Simulation summary

r²SCAN ΔSCF on r²SCAN+rVV10 geometries predicts that an O atom (in C4H9Cl2HfO; bonded to C and Hf; accepting an H bond from O) of the adsorbed product of the step O-HfCl3* + tBuOH → O-HfCl2(OtBu)* + HCl (earlier: HfCl4 binds at O-H and loses Cl as HCl) on α-cristobalite SiO2(101) with 4.9 single silanols per nm² (coverage 0.61 per nm²) (remark: its lab check passed, but had no case like this; the product may have lower forms) has a BE(O 1s) relative to E_vac of the surface prior to adsorption (single-line experimental calibration) of 536.91 eV, a XPS chemical shift of O 1s from the substrate component of -1.07 eV, an initial-state term of ΔEB(O 1s) relative to the substrate line of -0.21 eV and a final-state component of the O 1s CLS (referenced to the substrate line) of -0.86 eV.